| Crystal | Space group | Case | Method | Remark | Result |
|---|---|---|---|---|---|
| Ba₉As₂Se₆ | No. 12 | - | r2SCAN | - | magnetic moment 0.00 μB/atom |
| DyNi4Si | Cmmm | - | r2SCAN | - | bulk modulus 172 GPa |
| thallium(I) orthovanadate (Tl₃VO₄) | No. 173 | - | DD-RSH-CAM with spin-orbit coupling | - | calculated band gap 3.71 eV |
| NaCdAlAs₂ | No. 36 | - | r²SCAN+rVV10 | - | volume 23.7 Å³/atom |
| YCuOTe | No. 129 | (101) slab | r2SCAN | - | surface energy 0.70 J/m2 |
| Zn₄OTe₂S | No. 82 | - | the study of doping limits (r²SCAN, against HSE06's band edges) | - | n-type doping limit below the conduction-band bottom -0.50 eV |
| Hf3Ti2Si3 | P63/mcm | - | r2SCAN | the magnetic order is undecided | magnetic moment 0.00 μB/atom |
| Nb₂Te₃SeI₄ | No. 1 | - | r²SCAN+rVV10 | - | volume 32.9 Å³/atom |
| YZrGe2 | Pmn21 | - | r²SCAN+rVV10 | - | magnetic moment 0.00 μB/atom |
| K3Au4Te4 | P63/mmc | - | r2SCAN | - | shear modulus 12 GPa; Young's modulus 32 GPa |
| Ta₆C₂NCl₆ | No. 12 | - | r²SCAN+rVV10 | - | formation energy -1.09 eV/atom |
| Ca₂PbSnSi₂O₁₀ | No. 2 | - | r2SCAN | - | formation energy -2.57 eV/atom |
| Fe₁₃Ga₃ | No. 38 | - | r2SCAN | - | magnetic moment 2.11 μB/atom |
| La₄₇MgNi₁₅N | No. 8 | - | r2SCAN | - | formation energy -0.19 eV/atom |
| LiSrCaMg₂AlN₄ | No. 10 | gap: HSE06, wavelength: 589, thickness: 500 | r²SCAN with independent particles and HSE06's gap | - | spread of the onset of absorption between polarisations 0.27 eV; absorption coefficient at 589 nm 0.00 per μm; limiting solar efficiency of a film 500 nm thick 1.0 %; electronic permittivity by independent particles 4.71; Abbe number 17.2 |
| Cu6TeS2 | Fd-3m | - | HSE06 | - | calculated band gap 0.60 eV |